First-principles data

crystal	case	functional	mean Cu-Ta bond length between added atoms and substrate [Å]
Ta adatom on fcc Cu(111), one per surface cell	89 Å² surface cell	r2SCAN	2.48